compound & space group & system & functional & cell volume per atom [Å³/atom] \\
\hline
Al3BN2P2 & #115 & at p = 12 GPa & MS2 & 12.0 \\